Relaxed structures from a DFT study of interstitial O near the interface of amorphous HfO2 on amorphous InGa3Zn2O8

They can include metastable forms and reference structures, such as a clean host or a free molecule. Learned potentials proposed many of the starting structures, and made any amorphous part.

A periodic cell (Ga60Hf80In20O321Zn40, charge -1, net moment 1 μB), relaxed in HSE06:
521
Lattice="11 11 0 -11 11 0 0 0 25.96" pbc="T T T"
O 6.308 8.342 0.036
Ga 0.875 4.951 0.113
O -3.221 12.037 0.117
O -4.854 8.496 0.207
O 0.552 1.416 0.431
Ga 1.642 20.322 0.537
Ga 1.896 9.478 0.578
O 1.718 12.916 0.638
O 4.454 5.758 0.723
O 4.45 10.948 0.692
O -6.683 11.021 0.682
Zn -6.55 13.05 0.827
In -1.506 13.211 0.757
Ga 1.329 14.903 0.826
O 4.495 16.744 0.781
O 0.348 8.394 0.913
O 3.46 8.447 0.888
O -7.701 8.467 0.887
O 0.239 19.174 0.872
O -0.752 6.04 0.953
O -1.034 16.965 1.017
In -1.245 2.53 1.148
O 7.846 10.109 1.082
Zn 4.778 12.872 1.09
O -3.283 10.185 1.428
O 1.742 16.573 1.532
O 1.766 5.599 1.618
Zn -4.405 11.898 1.616
Zn 7.349 11.891 1.645
O -3.841 16.648 1.63
O -3.845 5.811 1.708
Zn 7.055 7.694 1.72
In -1.13 9.826 1.818
Zn -4.126 7.799 1.889
In 9.741 9.782 1.885
O -10.044 10.382 1.954
O 1.399 10.459 2.047
Zn -5.434 15.575 2.042
Ga -6.676 9.714 2.072
Ga 4.636 9.741 2.101
Zn 5.639 15.562 2.07
Ga 0.388 17.703 2.125
Ga 0.495 6.867 2.241
Ga -9.697 12.294 2.176
O -7.961 13.036 2.174
O -5.091 13.623 2.234
O 6.297 13.662 2.16
O -2.213 7.908 2.345
O -1 11.861 2.291
Ga 1.662 12.316 2.345
O 0.56 3.094 2.43
In 3.459 6.772 2.409
O -2.16 14.463 2.406
In 3.322 17.634 2.45
Ga -2.131 5.728 2.535
O 9.336 11.912 2.528
Ga -2.118 16.338 2.475
O -2.186 18.956 2.453
O -2.008 3.847 2.643
O 3.501 12.839 2.586
Zn 2.49 3.864 2.725
O 1.109 14.201 2.674
O 5.281 7.981 2.837
O -5.907 8.044 2.861
O 5.965 10.955 2.986
O 1.758 7.873 3.11
O -5.362 10.971 3.051
O 1.596 18.78 3.095
O 4.114 4.904 3.364
O -7.789 10.151 3.465
Zn -3.555 13.834 3.53
O 4.28 15.945 3.537
O -0.423 16.735 3.527
O -0.457 5.946 3.553
Zn 7.576 13.957 3.614
O 3.61 9.968 3.666
Zn -7.042 12.012 3.662
Zn 3.084 14.342 3.701
Ga 1.397 20.568 3.716
Ga 1.73 9.656 3.757
Ga 0.013 4.151 3.875
O -0.775 9.659 3.969
Zn 4.325 11.766 4.022
O -0.686 20.626 4.045
O -9.875 11.82 4.091
Ga 0.439 15.228 4.065
O 1.306 11.705 4.201
O -2.832 16.906 4.202
O -2.888 6.118 4.309
In -0.832 11.827 4.408
In -2.016 8.022 4.501
Ga 6.857 10.535 4.504
Ga -4.264 10.642 4.463
In 10.077 11.812 4.527
In -1.98 18.843 4.487
O 1.768 4.361 4.584
Ga 5.399 7.821 4.71
Ga -5.676 7.908 4.717
O -4.007 8.868 4.712
O -2.934 11.94 4.826
O 3.478 6.906 4.899
O 7.071 8.786 4.851
O 3.442 18.093 4.888
O 8.047 11.877 5.028
O -0.561 13.982 5.021
O 2.025 15.49 4.994
O -0.834 3.015 5.053
O -4.365 14.475 5.107
O 6.623 14.569 5.131
Ga 3.375 5.055 5.156
O -7.343 12.952 5.264
O 3.652 13.059 5.319
Ga 3.666 16.331 5.366
Ga -3.779 16.126 5.521
Ga -3.828 5.229 5.562
O 1.628 9.267 5.593
O 1.569 20.362 5.605
O -5.249 6.4 5.707
O 5.903 6.368 5.698
O 5.783 11.232 5.886
O -5.092 11.282 5.972
In -9.112 12.232 6.021
In 1.896 12.216 6.131
Ga 2.772 8.002 6.169
Zn -5.954 13.891 6.156
Zn 5.074 13.96 6.238
Ga 2.747 19.162 6.2
O -1.29 7.915 6.445
O 4.581 8.631 6.399
O -6.419 8.744 6.407
O -1.269 18.845 6.428
O -0.2 11.322 6.538
O -0.201 0.35 6.589
Zn 0 9.329 6.645
Ga -3.505 12.168 6.695
Zn -0.069 20.343 6.651
Ga -0.554 3.417 6.808
O 4.035 4.514 6.814
Ga 7.404 12.061 6.778
Ga -0.526 14.387 6.803
O 4.188 15.585 6.975
Ga 4.761 10.324 7.107
Ga -6.221 10.445 7.125
O -3.032 16.165 7.239
O 1.052 2.659 7.304
O -3.106 5.231 7.283
O -0.494 5.157 7.326
O -0.438 16.121 7.324
Zn 5.699 7.173 7.397
Zn -5.337 7.258 7.43
O -7.958 11.014 7.388
O 3.059 10.982 7.411
O 1.016 13.574 7.42
O -1.926 13.324 7.508
O -1.911 2.355 7.6
Ga -1.888 6.634 7.618
O -4.674 13.331 7.565
O 6.316 13.295 7.583
Ga -1.86 17.582 7.624
O 2.041 7.413 7.734
O -2.697 10.786 7.743
O 2.1 18.409 7.734
O 8.31 10.751 7.787
O 7.423 7.617 8.235
O -3.595 7.684 8.206
Ga -1.085 11.648 8.172
Ga 9.89 11.687 8.198
Zn 0.909 5.897 8.301
Zn 0.971 16.883 8.27
O 0.432 9.806 8.65
O -5.21 10.43 8.635
O 5.826 10.411 8.568
O 0.435 20.765 8.645
In -3.312 3.619 8.673
Ga 4.211 4.662 8.748
In -3.304 14.607 8.666
Ga -3.539 9.449 8.835
Ga 7.465 9.391 8.848
O 4.553 6.635 8.877
O -6.414 6.681 8.943
Ga -8.794 10.335 8.892
Ga 2.221 10.317 8.927
Ga 4.237 15.675 8.884
Zn 1.785 2.659 9.008
Zn 1.81 13.654 9.083
O -7.224 13.877 9.145
O -0.802 6.919 9.213
Zn 5.486 12.5 9.197
Zn -5.503 12.56 9.191
O 3.803 13.859 9.201
O -0.777 17.885 9.209
Ga 2.866 7.372 9.456
O -4.978 15.63 9.538
Ga 2.883 18.398 9.479
O 2.369 5.459 9.604
O -7.533 9.193 9.596
O 3.493 9.159 9.585
O 6.042 15.636 9.648
O 2.413 16.453 9.621
Ga -0.268 8.703 10.002
O -9.047 11.778 9.957
O 1.99 11.758 9.999
O -1.077 12.004 10.001
O 9.906 11.984 10.029
Ga -0.254 19.675 10
O -2.044 9.35 10.1
O 8.965 9.3 10.112
O -3.795 13.065 10.092
O 7.187 13.054 10.076
In 6.334 6.625 10.181
In -4.661 6.668 10.225
O -2.128 4.169 10.433
O -2.117 15.161 10.423
O 6.434 8.822 10.464
O -4.553 8.852 10.477
O 1.355 7.845 10.597
O 1.361 18.813 10.609
O 1.127 3.143 10.748
Ga -1.435 5.873 10.672
Ga -6.112 9.912 10.664
Ga 4.876 9.855 10.711
Ga -1.423 16.859 10.676
O -6.156 11.732 10.784
O 4.862 11.671 10.794
O 1.144 14.143 10.801
Ga 8.31 11.939 11.005
Ga -2.658 11.953 11.01
Zn -10.51 11.438 11.121
Zn 0.491 11.449 11.128
O -2.829 6.88 11.164
In -7.692 12.994 11.201
In 3.359 12.979 11.236
O -2.841 17.845 11.156
Ga 1.85 4.795 11.406
Ga 1.862 15.801 11.435
Zn 7.235 14.488 11.54
Zn -3.719 14.487 11.569
O 3.542 4.009 11.692
O -0.019 5.323 11.678
Ga -3.025 8.836 11.667
Ga 7.969 8.795 11.661
O 3.556 15.012 11.714
O -0.009 16.324 11.701
O 0.078 9.597 11.838
O 0.105 20.592 11.839
O -5.904 6.683 11.893
O 5.104 6.657 11.859
In -0.719 3.148 12.018
In -0.688 14.148 12.064
O -3.262 10.704 12.21
O 7.705 10.675 12.182
O 4.544 9.341 12.413
O -6.444 9.398 12.378
Ga 4.741 5.041 12.521
Ga 1.136 8.032 12.484
O -2.6 13.114 12.499
O 8.361 13.103 12.482
Ga 4.742 16.065 12.547
Ga 1.152 19.029 12.491
O -0.018 1.288 12.795
O 2.113 6.311 12.808
O 0.014 12.282 12.816
O 2.126 17.308 12.83
O -8.198 11.946 12.916
O 2.839 11.918 12.924
O -4.751 15.121 12.976
O 6.231 15.105 12.974
Zn 5.727 8.023 13.194
Zn -5.284 8.085 13.193
O 1.276 3.711 13.317
O 7.627 8.232 13.348
O -0.401 7.398 13.393
O -3.378 8.257 13.35
O 1.284 14.709 13.369
O -0.381 18.408 13.413
Zn -0.613 10.416 13.465
Zn 10.403 10.414 13.453
Zn -7.536 10.224 13.612
Zn 3.462 10.194 13.642
O -1.287 4.195 13.796
O -1.284 15.215 13.811
Hf 0.257 5.515 13.859
Hf 0.271 16.521 13.891
O 2.117 8.604 14.038
O 2.128 19.616 14.038
Hf 1.543 1.93 14.094
Hf -3.558 11.803 14.111
Hf 7.424 11.786 14.063
Hf 1.598 12.915 14.111
O 4.303 5.229 14.36
O 4.323 16.246 14.39
Zn -2.082 7.44 14.517
Zn -2.045 18.476 14.529
Hf 3.184 6.915 14.692
O -2.059 10.677 14.748
O 8.943 10.676 14.704
O -5.257 13.036 14.711
O 5.758 12.998 14.696
Hf 3.198 17.926 14.714
O 4.937 7.904 14.962
O -6.068 7.951 14.96
O 0.547 10.764 15.04
Hf -5.251 15.023 15.049
Hf 5.754 14.992 15.041
O -10.45 10.824 15.051
O 6.15 10.581 15.243
O -4.867 10.627 15.268
O 8.467 13.12 15.307
O 1.669 5.667 15.354
O -2.488 13.128 15.351
O 1.678 16.688 15.382
O -7.684 10.572 15.51
O 3.298 10.574 15.532
O -8.003 13.436 15.489
O 3.096 13.442 15.454
O -3.65 5.029 15.56
O -0.919 5.933 15.594
O -3.669 16.059 15.618
O -0.905 16.95 15.625
O 0.356 2.237 15.732
Hf -1.849 4.061 15.8
O 0.472 13.138 15.777
Hf -1.849 15.096 15.816
O -3.058 7.879 16.141
Hf -9.422 9.456 16.139
Hf -1.022 11.832 16.133
Hf 9.931 11.85 16.091
Hf 4.649 11.948 16.105
Hf -6.426 12.007 16.089
O -3.006 18.902 16.14
Hf 1.574 9.448 16.16
Hf 6.189 8.826 16.414
Hf -4.842 8.865 16.432
O 2.723 7.67 16.578
O 2.727 18.696 16.591
O 0 8.084 16.684
O 0.011 19.116 16.719
O -5.613 14.921 17.026
O 5.452 14.955 17.029
O -0.021 15.08 17.028
Hf 1.793 2.987 17.146
O -0.049 4.143 17.072
Hf 0.685 6.194 17.065
Hf 1.897 14.015 17.112
Hf 0.694 17.195 17.113
O -5.516 7.168 17.535
O -0.856 10.338 17.478
O 10.053 10.394 17.5
O 5.517 7.142 17.55
O -5.138 12.18 17.615
O 6.018 12.181 17.582
O -2.547 4.316 17.704
Hf -1.867 8.493 17.703
O -2.54 15.183 17.706
O -1.49 1.887 17.836
Hf -4.143 5.63 17.8
O 4.933 9.687 17.85
O 3.579 12.866 17.828
Hf -4.126 16.545 17.824
Hf -1.859 19.467 17.763
O 7.476 9.632 17.919
O -6.068 9.66 17.945
O -3.509 9.707 17.88
O 2.123 10.075 17.907
O -8.895 10.151 17.851
O -1.446 12.709 17.938
O -7.571 12.869 17.877
O 2.157 4.815 18.017
O 2.2 15.835 18.003
Hf -7.325 8.028 18.447
Hf 3.733 8.039 18.401
O 0.982 1.777 18.549
O 1.171 12.862 18.535
O -2.747 6.892 18.689
O -2.748 17.772 18.659
Hf -5.799 13.821 18.806
Hf 5.34 13.82 18.785
Hf -0.964 3.71 18.914
O -0.244 5.826 18.922
O 1.688 7.508 18.941
Hf -0.869 14.515 18.893
O -0.234 16.679 18.904
O 1.643 18.45 18.956
Hf -4.7 10.902 19.206
Hf 6.455 10.926 19.208
Hf 10.074 11.487 19.212
Hf -1.036 11.213 19.332
Hf -8.42 11.496 19.32
Hf 2.724 11.534 19.252
O -4.903 15.684 19.447
O 6.118 15.762 19.41
O -0.848 8.615 19.54
O 3.821 6.401 19.642
O -0.885 19.333 19.55
O 3.84 17.431 19.675
O -4.184 13.063 19.79
O 6.973 13.089 19.778
Hf 1.746 5.626 19.921
O 4.694 11.895 19.919
Hf 1.769 16.558 19.945
O 3.305 9.375 20.05
O -6.485 11.943 19.996
O -7.822 9.393 20.053
O -10.288 10.731 20.14
O -2.818 10.806 20.133
O 8.415 10.772 20.105
O 0.796 10.813 20.169
O -2.126 15.396 20.198
O -2.144 4.616 20.267
O 0.739 14.839 20.346
O -1.197 2.137 20.435
O 0.679 3.933 20.354
Hf 1.102 8.805 20.41
O -1.053 12.931 20.417
O 4.259 14.422 20.407
O -6.917 14.456 20.404
Hf -1.531 17.376 20.44
Hf -1.559 6.614 20.461
Hf 0.931 19.712 20.498
O 6.191 9.683 20.875
O -5.026 9.755 20.926
O 2.489 12.584 21.03
O -8.783 12.631 21.134
Hf 4.651 5.322 21.198
O 0.41 6.944 21.247
Hf -3.496 14.314 21.209
Hf 4.754 16.307 21.178
O -3.006 7.776 21.326
Hf 7.642 14.281 21.268
O 0.398 17.71 21.256
O -2.906 18.584 21.319
Hf 0.636 13.105 21.466
Hf 0.44 2.339 21.608
O 2.671 16.54 21.747
O 2.594 5.683 21.757
Hf 8.141 9.548 21.766
Hf -6.748 9.013 21.867
Hf 4.42 9.052 21.861
Hf -3.088 9.73 21.879
O -4.331 4.945 21.97
O -5.741 7.183 22.015
O 5.25 7.157 22.015
O -1.085 9.732 22.017
Hf -6.922 12.999 21.97
Hf 4.269 12.989 21.992
O -4.485 15.873 21.991
O -0.678 20.331 21.959
O 2.311 8.535 22.122
O 2.236 19.369 22.099
O -1.836 5.832 22.444
O -1.962 16.508 22.422
O -6.986 10.942 22.503
O 4.397 10.951 22.503
O -4.904 13.12 22.451
O 6.298 13.179 22.483
O -2.42 13.764 22.81
O -2.21 2.895 22.888
Hf -3.792 6.713 22.926
O -6.884 14.954 22.858
O 4.326 14.97 22.865
Hf -3.757 17.58 22.927
O 0.71 11.687 22.971
Hf 1.618 6.92 23.077
O 0.371 14.199 23.14
Hf 1.591 17.685 23.104
O 0.474 3.537 23.178
O 0.332 0.96 23.272
O 7.154 8.618 23.413
O 8.665 10.705 23.4
O -3.889 8.731 23.55
O -2.72 11.072 23.574
Hf -0.302 21.054 23.743
Hf -0.529 10.386 23.828
Hf -1.364 4.486 23.856
O 3.243 12.681 23.871
Hf -1.246 15.219 23.869
O 0.324 8.434 24.012
O -6.8 8.919 24.032
O 4.296 8.955 24.031
O -7.924 12.727 24.05
O 0.539 19.19 24.114
Hf -3.84 12.916 24.157
O 0.111 16.749 24.201
O 3.083 6.41 24.381
Hf 7.103 13.262 24.421
O 3.118 17.363 24.397
O 0.308 5.931 24.493
O 5.778 5.882 24.482
O -5.208 6.076 24.496
Hf -7.184 10.858 24.543
Hf 4.043 10.928 24.555
O -5.128 11.258 24.564
Hf 1.189 2.209 24.691
Hf 4.117 4.475 24.736
O -2.512 6.631 24.702
O 6.174 11.351 24.683
Hf 1.25 12.921 24.661
Hf 4.136 15.465 24.738
O -2.585 17.385 24.69
O -3.058 4.074 24.899
Hf 7.507 9.853 25.04
O -9.193 10.365 25.008
O 2.07 10.527 25.078
O -2.818 14.528 25.138
Hf -3.695 9.941 25.201
O -0.48 11.905 25.235
O 2.377 14.827 25.22
O -1.502 20.184 25.226
Hf 4.649 7.444 25.329
Hf -0.838 18.174 25.319
Hf -6.462 7.456 25.373
Hf -0.852 7.489 25.362
O -1.692 9.371 25.45
O -5.63 14.018 25.364
O 5.407 13.99 25.448
O 2.303 3.847 25.48
O -0.373 3.641 25.557
O -0.192 14.498 25.725
Zn -3.756 16.15 25.728
Zn -3.803 5.567 25.791
O 8.279 12.582 25.914
